crystal; case; method; remark; shortest O-Ta bond length between adsorbate and surface [Å]; shortest C-Ta bond length between adsorbate and surface [Å]; largest Δr(C–O) upon adsorption [Å]
CO2 on clean Ta(110); undissociated, 0.81 molecules/nm²; r2SCAN+rVV10; at best metastable, as a reacted form is lower in r2SCAN+rVV10; 2.12; 2.14; 0.266